DFT results

formula & symmetry & functional & ΔE_mix vs. Fd3̄m C and Fd3̄m Si [meV per atom] \\
\hline
Si7C & P-43m & Tersoff (force field) & -33.45 \\
3C-SiC & - & MS2 & -232.9 \\